Simulation summary

| Crystal | Symmetry | System | Theory | Remark | Result |
|---|---|---|---|---|---|
| Ni8Si | I4/mmm, tetragonal | - | r2SCAN | - | length of lattice vector a 7.343 Å; unit-cell edge length c 3.491 Å; ρ_calc 8.780 g/cc; ⟨d_NN⟩ 2.427 Å |
| tetragonal rutile VO2 | - | +1.12% [110]/[001] shear strain | HSE12s | doubtful: the cells may be in different spin or electronic states, so their differences needn't come from the stated change | max. atomic spin moment m_s 0.911 μ_B |
| Mg2PbZnS4 | Pm, monoclinic | - | PBEsol | - | formation energy per atom -0.9 eV per atom |
| Li2Sn2Se3 | C2/m, monoclinic | - | PET-MAD-S 1.6 (machine-learned potential) | - | V/N 25 Å³ per atom |
| C11b Cr2Al | - | +2% [100] uniaxial strain, lateral dimensions fixed | HSE06 | - | density of states N(E) averaged over approximately E_F ± 0.2 eV 0.483 states/eV per atom; mean magnitude of the group velocity on the Fermi surface 4.729 10⁵ m/s |
| VCrMnGe | F-43m, cubic | -2.4% uniaxial deformation along [110] | PBEsol | doubtful | ρ_calc 8.079 g/cc; ⟨d_NN⟩ 2.464 Å; minimum first-shell coordination distance d_min of Cr 2.467 Å; maximum first-shell bond length around chromium 2.508 Å; mean transverse normal strain 0.801 % |
| Fe3InSn2 | P6/mmm, hexagonal | at p = 8 GPa | PBEsol | - | V/N 16 Å³ per atom |
| SrCu2O3 | Pmmn, orthorhombic | -1% uniaxial deformation along [001] | BLYP | - | computed energy gap 0.0 eV |
| Sc2GeTe | P-3m1, trigonal | - | LDA | - | density of states N(E) averaged over approximately E_F ± 0.4 eV 0.681 states/eV per atom |
| NiCu6 | C2/m, monoclinic | - | vdW-DF3-opt2 | - | density of states N(E) averaged over approximately E_F ± 0.2 eV 0.427 states/eV per atom |
| CdPb3Zn2O6 | Cmm2, orthorhombic | - | evGW@r²SCAN | - | computed energy gap 1.9 eV |
| MgAg6Al | P4/mmm, tetragonal | - | HSE12s | - | computed energy gap 0.0 eV |